Calculated properties

1. CrAu7Bi [Cm]: DFT (r2SCAN) formation energy 0.0 eV per atom